Simulation summary

With DD-PBE0, we obtain for oxygen vacancy in amorphous indium–gallium–zinc oxide (In:Ga:Zn atomic ratio 4:1:1) (electron chemical potential at the CBM, ½O2 as the reservoir) (remark: a learned potential made the glass; not checked against measurements) a standard deviation over sites of the formation energy (charge +2) of 0.58 eV.

Calculations on Cl_O in amorphous In-Ga-Zn-O (In:Ga:Zn = 1:2:1) (n-type limit (EF at the CBM), references ½Cl2 and ½O2) with DD-PBE0 (remark: a learned potential made the glass; not checked against measurements; some of its traps are shallow in r2SCAN, and may ionise in a larger cell) yield a standard deviation over sites of the formation energy (charge -1) of 0.62 eV.

Calculations on H at an interstitial site in amorphous In-Zn oxide (In:Zn = 1:3 at. ratio) (electron chemical potential at the CBM, ½H2 as the reservoir) with HSE06 (remark: a learned potential made the glass; not checked against measurements; some of its traps are shallow in r2SCAN, and may ionise in a larger cell) yield a standard deviation over sites of the formation energy (charge -1) of 0.38 eV and a standard deviation over sites of the formation energy (charge -1, counting only the hydride at -1) of 0.22 eV.

Calculations on N_O in amorphous In-Ga-Zn-O (In:Ga:Zn = 2:3:1) (n-type limit (EF at the CBM), references ½N2 and ½O2) with r2SCAN (remark: a learned potential made the glass; not checked against measurements, and a related check on crystals missed) yield a standard deviation over sites of the formation energy (charge +1) of 0.45 eV and a standard deviation over sites of the formation energy (charge -1) of 0.17 eV.

With HSE06 (relaxed in HSE06), we obtain for F_i defect in amorphous In-Ga-Zn oxide, cation ratio In:Ga:Zn = 2:1:3 (electron chemical potential at the CBM, ½F2 as the reservoir) (remark: a learned potential made the glass; not checked against measurements) a standard deviation over sites of the formation energy (charge -1) of 0.22 eV.

Calculations on N on O's site in amorphous In-Zn oxide (In:Zn = 5:1) (Fermi level at the conduction band minimum, against ½N2 and ½O2) with HISS (remark: a learned potential made the glass; not checked against measurements, and a related check on crystals missed; a single hole may be bound too weakly) yield a standard deviation over sites of the formation energy (charge 0) of 0.28 eV.

With HISS, we obtain for F-doped amorphous Ga-Zn-O (one F_O, Ga:Zn = 1:5) (n-type limit (EF at the CBM), references ½F2 and ½O2) (remark: a learned potential made the glass; not checked against measurements) a standard deviation over sites of the formation energy (charge +1) of 0.34 eV.

With r2SCAN, we obtain for N-doped amorphous In-Ga-O (one N_O, In:Ga = 3:1) (n-type limit (EF at the CBM), references ½N2 and ½O2) (remark: a learned potential made the glass; not checked against measurements, and a related check on crystals missed; a single hole may be bound too weakly) a standard deviation over sites of the formation energy (charge 0) of 0.17 eV.

Calculations on interstitial Cl in amorphous In-Ga-Zn oxide (In:Ga:Zn = 1:1:4) (Fermi level at the conduction band minimum, against ½Cl2) with HISS (remark: a learned potential made the glass; not checked against measurements) yield a standard deviation over sites of the formation energy (charge -1) of 0.27 eV.

Calculations on oxygen vacancy (V_O) in amorphous indium gallium oxide with In:Ga = 2:1 (electron chemical potential at the CBM, ½O2 as the reservoir) with DD-PBE0 (remark: a learned potential made the glass; not checked against measurements) yield a standard deviation over sites of the formation energy (charge +2) of 0.66 eV.

With HISS, we obtain for N occupying the oxygen site in underdense a-InGaZnO4 (ρ = 5.24 g cm⁻³) (n-type limit (EF at the CBM), references ½N2 and ½O2) (remark: a learned potential made the glass; not checked against measurements, and a related check on crystals missed; a single hole may be bound too weakly) a standard deviation over sites of the formation energy (charge 0) of 0.19 eV.

Calculations on F at an interstitial site in amorphous In-Zn oxide (In:Zn = 1:5 at. ratio) (electron chemical potential at the CBM, ½F2 as the reservoir) with HISS (remark: a learned potential made the glass; not checked against measurements) yield a standard deviation over sites of the formation energy (charge -1) of 0.44 eV.

Calculations on Cl_i defect in amorphous In-Ga-Zn oxide, cation ratio In:Ga:Zn = 1:4:1 (electron chemical potential at the CBM, ½Cl2 as the reservoir) with HSE06 (relaxed in HSE06) (remark: a learned potential made the glass; not checked against measurements) yield a standard deviation over sites of the formation energy (charge -1) of 0.45 eV.

With HISS, we obtain for Cl at an interstitial site in amorphous In-Ga oxide (In:Ga = 1:1 at. ratio) (electron chemical potential at the CBM, ½Cl2 as the reservoir) (remark: a learned potential made the glass; not checked against measurements) a standard deviation over sites of the formation energy (charge -1) of 0.53 eV.

With HSE06 (relaxed in HSE06), we obtain for interstitial H in amorphous In-Zn oxide (In:Zn = 2:1) (Fermi level at the conduction band minimum, against ½H2) (remark: a learned potential made the glass; not checked against measurements) a standard deviation over sites of the formation energy (charge +1) of 0.23 eV.

With HISS, we obtain for an O vacancy in amorphous In-Ga-Zn oxide (In:Ga:Zn = 1:3:6) (Fermi level at the conduction band minimum, against ½O2) (remark: a learned potential made the glass; not checked against measurements; some of its traps are shallow in r2SCAN, and may ionise in a larger cell) a standard deviation over sites of the formation energy (charge 0) of 0.32 eV.

Calculations on an O vacancy holding one H in amorphous In-Zn oxide (In:Zn = 1:2) (Fermi level at the conduction band minimum, against ½O2 and ½H2) with HSE06 (remark: a learned potential made the glass; not checked against measurements; some of its traps are shallow in r2SCAN, and may ionise in a larger cell) yield a standard deviation over sites of the formation energy (charge -1) of 0.50 eV.

With HISS, we obtain for single hydrogen atom at an oxygen vacancy site in amorphous In-Ga-Zn oxide, cation ratio In:Ga:Zn = 1:1:2 (n-type limit (EF at the CBM), references ½O2 and ½H2) (remark: a learned potential made the glass; not checked against measurements; some of its traps are shallow in r2SCAN, and may ionise in a larger cell) a standard deviation over sites of the formation energy (charge -1) of 0.59 eV.

With HISS, we obtain for O interstitial defect in amorphous Ga2O3 (electron chemical potential at the CBM, ½O2 as the reservoir) (remark: a learned potential made the glass; not checked against measurements, and a related check on crystals missed) a standard deviation over sites of the formation energy (charge 0) of 0.28 eV and a standard deviation over sites of the formation energy (charge -2) of 0.47 eV.

Calculations on an O vacancy holding one H in amorphous In-Ga-Zn oxide (In:Ga:Zn = 5:1:6) (Fermi level at the conduction band minimum, against ½O2 and ½H2) with HSE06 (remark: a learned potential made the glass; not checked against measurements) yield a standard deviation over sites of the formation energy (charge +1) of 0.29 eV.

Calculations on F-doped amorphous In-Ga-O (one F_O, In:Ga = 1:5) (n-type limit (EF at the CBM), references ½F2 and ½O2) with HSE06 (relaxed in HSE06) (remark: a learned potential made the glass; not checked against measurements) yield a standard deviation over sites of the formation energy (charge +1) of 0.47 eV.

Calculations on an O vacancy holding two H in amorphous In-Ga-Zn oxide (In:Ga:Zn = 2:1:2) (n-type limit (EF at the CBM), references ½O2 and ½H2) with HSE06 (relaxed in HSE06) (remark: a learned potential made the glass; not checked against measurements) yield a standard deviation over sites of the formation energy (charge 0) of 0.33 eV.

With HSE06, we obtain for one H sitting in an O vacancy of amorphous Ga-Zn oxide having Ga:Zn = 5:1 (n-type limit (EF at the CBM), references ½O2 and ½H2) (remark: a learned potential made the glass; not checked against measurements) a standard deviation over sites of the formation energy (charge +1) of 0.41 eV and a standard deviation over sites of the formation energy (charge -1) of 0.42 eV.

Calculations on O_i defect in amorphous In-Ga-Zn oxide, cation ratio In:Ga:Zn = 1:3:2 (electron chemical potential at the CBM, ½O2 as the reservoir) with r2SCAN (remark: a learned potential made the glass; not checked against measurements, and a related check on crystals missed) yield a standard deviation over sites of the formation energy (charge 0) of 0.19 eV and a standard deviation over sites of the formation energy (charge -2) of 0.35 eV.

Calculations on Cl on O's site in amorphous In-Ga-Zn oxide (In:Ga:Zn = 3:1:1) (Fermi level at the conduction band minimum, against ½Cl2 and ½O2) with HISS (remark: a learned potential made the glass; not checked against measurements; the sites that gave a value needn't be typical; some sites trap no further electrons; some of its traps are shallow in r2SCAN, and may ionise in a larger cell) yield a standard deviation over sites of the formation energy (charge -1) of 1 eV.

With r2SCAN, we obtain for single hydrogen atom at an oxygen vacancy site in amorphous In-Sn-Zn oxide, cation ratio In:Sn:Zn = 3:1:2 (n-type limit (EF at the CBM), references ½O2 and ½H2) (remark: a learned potential made the glass; not checked against measurements) a standard deviation over sites of the formation energy (charge +1) of 0.31 eV.

With HSE06 (relaxed in HSE06), we obtain for Cl_O in amorphous In-Ga-Zn-O (In:Ga:Zn = 4:2:3) (n-type limit (EF at the CBM), references ½Cl2 and ½O2) (remark: a learned potential made the glass; not checked against measurements) a standard deviation over sites of the formation energy (charge +1) of 0.60 eV.

With DD-PBE0, we obtain for one H sitting in an O vacancy of amorphous In-Zn oxide having In:Zn = 1:1 (n-type limit (EF at the CBM), references ½O2 and ½H2) (remark: a learned potential made the glass; not checked against measurements) a standard deviation over sites of the formation energy (charge +1) of 0.27 eV.

With HISS, we obtain for interstitial F in amorphous In-Ga-Zn oxide (In:Ga:Zn = 2:2:1) (Fermi level at the conduction band minimum, against ½F2) (remark: a learned potential made the glass; not checked against measurements) a standard deviation over sites of the formation energy (charge -1) of 0.39 eV.

Calculations on interstitial Cl in amorphous In-Ga-Zn oxide (In:Ga:Zn = 5:1:3) (Fermi level at the conduction band minimum, against ½Cl2) with HISS (remark: a learned potential made the glass; not checked against measurements) yield a standard deviation over sites of the formation energy (charge -1) of 0.43 eV.

With HSE06, we obtain for two H trapped at one O vacancy in amorphous In2O3 (n-type limit (EF at the CBM), references ½O2 and ½H2) (remark: a learned potential made the glass; not checked against measurements) a standard deviation over sites of the formation energy (charge +2) of 0.33 eV and a standard deviation over sites of the formation energy (charge 0) of 0.54 eV.

With HISS, we obtain for F on O's site in amorphous In-Ga-Zn oxide (In:Ga:Zn = 3:1:2) (Fermi level at the conduction band minimum, against ½F2 and ½O2) (remark: a learned potential made the glass; not checked against measurements; some sites trap no further electrons) a standard deviation over sites of the formation energy (charge +1) of 0.39 eV.